Simulation summary

[r2SCAN+rVV10] C11H11Br2N2Sb in P2_1/m, No. 11: Sb 5s PDOS per atom integrated over occupied states = 1.8, normalized first moment of the occupied Sb 5s projected density of states about the VBM = -6.97 eV, Sb 5p PDOS per atom integrated over occupied states = 2.0, normalized first moment of the occupied Sb 5p projected density of states about the VBM = -2.66 eV, Br 4p PDOS per atom integrated over occupied states = 5.6, normalized first moment of the occupied Br 4p projected density of states about the VBM = -1.10 eV
[r2SCAN+rVV10] K6ZnP5 in Pmmn: first-neighbor distance r(P–P) = 2.17 Å, first-neighbor distance r(Zn–P) = 2.27 Å, first-neighbor distance r(K–P) = 3.14 Å
[r2SCAN meta-GGA] AgPd2Nb in P4/mmm, No. 123: free-carrier plasma frequency = 5.84 eV, √⟨v_F²⟩ = 6.09 ×10⁵ m/s, product of electrical resistivity ρ and carrier mean free path λ = 9.58 ×10⁻¹⁶ Ω m², smallest intraband plasma frequency = 5.37 eV, maximum plasma energy ħω_p = 6.07 eV, electrical resistivity times electron mean free path (ρ·λ) for transport along the best axis = 8.65 ×10⁻¹⁶ Ω m²
[r2SCAN meta-GGA] CsBa2N15 in Pnma, No. 62: conduction-band effective mass = 1.20 m_e